Simulation summary

Ir3Al4 (C2/m) by DFT (PBE) → mean distance from Ir to its 8 nearest neighbours 2.600 Å
Ir3RuRh6Ni2Al12 (Fmm2) by DFT (PBE) → mean distance from Ir to its 8 nearest neighbours 2.606 Å